First-principles data

When tetragonal SnPt6Ta [P4/mmm] is calculated with hybrid DFT (HSE06), the density of states within about 0.2 eV of the Fermi energy is 0.379 states/eV per atom. We ran PET-OMAD-S (machine-learned potential) on CuAuInAlTe4 [I-4] (-0.8% biaxial strain in the (110) plane) and found that its E(ε) − E(0) is 0.819 meV/atom and its half-trace of the in-plane stress tensor (compression negative) is -0.590 GPa. When ScZn2Ga [Cmcm] (on the lattice of YZn2Ga) is calculated with WC, the density of states within about 0.2 eV of the Fermi energy is 0.381 states/eV per atom. When WV2S4Se2 [P3m1] is calculated with PBEsol+DMFT, the maximum dynamically screened moment of a d shell in the paramagnetic state is 0.514 μB, the maximum instantaneous local moment of a d shell is 1.819 μB and the quasiparticle mass enhancement is 1.487. When rhombohedral YbLiTe2 [R-3m] is calculated with hybrid DFT (HSE06) (remark: without LO-TO splitting), the highest phonon wavenumber at q = 0 (without LO–TO splitting) is 214 cm^-1. When trigonal RaP2O6 [P-31m] (keeping the RaAs2O6 lattice) is calculated with DFT (r2SCAN), the bulk elastic modulus is 72 GPa. We ran MACE-MPA-0 (machine-learned potential) on Sc4NiPt2Pd [R-3m] and found that its Voigt–Reuss–Hill shear modulus is 40.63 GPa, its polycrystalline Young's modulus (Hill) is 109.5 GPa, its single-crystal elastic constant C11 is 177.1 GPa, its single-crystal elastic constant C12 is 93.37 GPa, its single-crystal elastic constant C13 is 87.39 GPa and its single-crystal elastic constant C33 is 185.1 GPa. When orthorhombic WSn3N6 [Cmc21] is calculated with PET-OMAD-S (machine-learned potential), the Voigt–Reuss–Hill shear modulus is 66.59 GPa, the polycrystalline Young's modulus (Hill) is 171.2 GPa, the Poisson's ratio from the Hill-averaged bulk and shear moduli is 0.286, the longitudinal sound velocity v_l (polycrystalline) is 5.224 km s⁻¹, the polycrystalline transverse sound velocity is 2.861 km s⁻¹ and the θ_D^el is 406.7 K. When cubic IrCuCs2Br6 [Fm-3m] is calculated with DFT (r2SCAN), the formation energy from the elements is -1.12 eV atom⁻¹. When trigonal In4NPAs2 [P3m1] is calculated with MVS, the density of states within about 0.2 eV of the Fermi energy is 0.043 states/eV per atom. We ran RPA@r2SCAN on hexagonal Zr4SiCdC2 [P-6m2] and found that its formation energy from the elements is -0.72 eV atom⁻¹. When rhombohedral InSc2Se [R-3m] (under uniaxial strain of +3% in the [11-20] direction) is calculated with DFT (r2SCAN), the V/N is 22.7 Å^3/atom. We ran DFT (PBEsol) on DyInSe2 [R-3m] and found that its a-axis lattice constant is 4.080 Å, its c lattice constant is 22.36 Å, its theoretical density is 6.727 g/cc and its average nearest-neighbour interatomic distance is 2.932 Å. We ran hybrid DFT (HSE06) on chalcopyrite CuBSe2 and found that its V/N is 17.0 Å^3/atom. When rhombohedral MoTa7 [R-3m] (under uniaxial strain of +2.4% in the [1-100] direction) is calculated with DFT (r2SCAN), the density of states within about 0.2 eV of the Fermi energy is 1.135 states/eV per atom, the E(ε) − E(0) is 5.198 meV/atom and the longitudinal stress in uniaxial tension (+) or compression (−) is 3.934 GPa. When CaInCl3 [R3m] is calculated with DFT (r2SCAN), the Voigt–Reuss–Hill shear modulus is 10.69 GPa, the polycrystalline Young's modulus (Hill) is 27.68 GPa, the single-crystal elastic constant C11 is 38.68 GPa, the single-crystal elastic constant C12 is 15.77 GPa and the single-crystal elastic constant C13 is 16.57 GPa.